With r2SCAN, we obtain for Si: the Si(001) surface with 1 N, 3 P and 2 H added, and 3 Si removed, structure 3b3d63 an energy from the start of -0.29 eV.
With r2SCAN, we obtain for SiO2: α-quartz with 3 C added, structure 5b93e0 an energy from the start of -1.36 eV.
With PET-MAD corrected by r2SCAN, by classical dynamics, we obtain for Na2ZnO2 (space group Pbcn) (element: Na, temperature: 600, vacancies: 2) (remark: perhaps an upper limit) a log10 of Na's tracer diffusion coefficient (or its upper limit) at 600 K with 2% of its sites empty, in dynamics under a potential corrected by DFT of -6.01 cm²/s.
With r2SCAN+rVV10, we obtain for La1 Sn2 (space group Imma) (spin polarisation off) a formation energy of -0.7 eV/atom.
Calculations on a (001)-oriented surface of Mg2 Pt1 (space group I4/mmm) with r2SCAN yield a surface energy of 0.7 J/m2.
Calculations on ZrTeI (space group Pmmn) with r2SCAN+rVV10 yield a volume of 32 Å³/atom.
Calculations on HfO2: polar orthorhombic HfO2 with 2 H added, in charge state +2, structure 2ea8aa with r2SCAN yield an energy from the start of -0.78 eV.
With r2SCAN, we obtain for As1 Se2 Tl1 (space group P2<sub>1</sub>) a formation energy of -0.3 eV/atom.
Calculations on Br1 Ga1 Se3 Zn2 (space group P1) with r2SCAN+rVV10 yield a density of 5.02 g/cm³ and a cohesive energy of 3.09 eV/atom.
Calculations on GaAs–GaP mixed crystal with 50% GaP and Be impurities at a density of 10^18.75 cm⁻³ (growth conditions: 850 °C, anion share 0.5) with our DFT code (r2SCAN) (remark: an upper limit) yield a log10 of the compensating charge per cm³ of 12.
Calculations on TaCo2Ni (space group C2/m) with r2SCAN yield a formation energy of -0.2 eV/atom.
With PET-MAD corrected by r2SCAN, by classical dynamics, we obtain for Bi1 F6 K1 Pb1 (space group P-6) an activation energy of F's diffusion in the perfect crystal, in dynamics under a potential corrected by DFT of 2.85 eV, a log10 of F's tracer diffusion coefficient (or its upper limit) at 800 K in the perfect crystal, in dynamics under a potential corrected by DFT of -7.16 cm²/s and a log ionic conductivity of F (or its upper limit) at 800 K in the perfect crystal of -2.20 log₁₀ of S/cm.
Calculations on Ir1 La2 Ni1 (space group Fm-3m) with r2SCAN yield a volume of 23 Å³/atom.
With r2SCAN, we obtain for B2 Ni7 (space group C2/c) a density of 8.54 g/cm³, an energy above competing phases of 36 meV/atom, a cohesive energy of 5.15 eV/atom and a states at Fermi level of 0.76 per eV per atom.
Calculations on F6 Na2 Th1 (space group P321) with r2SCAN yield a density of 5.54 g/cm³, an energy above competing phases of -34 meV/atom and a cohesive energy of 5.32 eV/atom.
Calculations on Cu6 Ga4 S9 (space group Cm) with LDA yield a volume of 17 Å³/atom.
Calculations on the S impurity in Al<sub>44</sub>Ga<sub>4</sub>N<sub>48</sub> with VASP (PBEsol, Makov-Payne) yield a (+/−) depth of -0.160 eV and an optical ionisation energy of 0.793 eV.
Calculations on Cd1 Cl4 O2 Tl2 (space group P2<sub>1</sub>/m) with HSE06 yield a theoretical band gap of 2.5 eV.
With r2SCAN, we obtain for Au1 Ba2 Pd1 (space group P2<sub>1</sub>/m) a volume of 32 Å³/atom.
Calculations on W3TcGeAs5 (space group Cm) with r2SCAN yield a net magnetic moment of 0.0 μB/atom.
With r2SCAN+rVV10, we obtain for O5 Os1 Sr1 (space group P2<sub>1</sub>/c) a volume of 16 Å³/atom.
Calculations on an O<sub>i</sub> center in In5 Ir2 Zr4 (space group P2/m) with r2SCAN yield a binding energy of one added O atom of 2.95 eV, a volume that one added O atom takes up of 14.5 Å³ and a change of the cell's net moment with one O atom added of 0.00 μB.
Calculations on a (111)-oriented surface of Al1 Ni1 Si1 (space group F-43m) with r2SCAN yield a barrier to splitting gaseous H2 in r2SCAN of 0.06 eV, a transition-state energy for splitting H2 in r2SCAN of 0.06 eV and an energy of H2's fragments side by side in r2SCAN of -0.97 eV.
Calculations on a (001)-oriented surface of H5 Tl1 Zr3 (space group P4/nmm) with r2SCAN+rVV10 yield a surface energy of 0.6 J/m2.